Computed values

| Compound | Symmetry | Method | Enthalpy of formation [eV per atom] |
|---|---|---|---|
| Ca₄NSbTe | Cmcm | DFT-PBEsol | -1.29 |
| Ga₃Mg₂SiY₆ | I4mm | SevenNet-l3i5 (machine-learned potential) | -0.47 |
| CdSe₃Sn₂ | P3̄m1 | MACE-MPA-0 (machine-learned potential) | -0.45 |
| SrCa2MgO4 | Cmmm | DFT-PBEsol | -2.82 |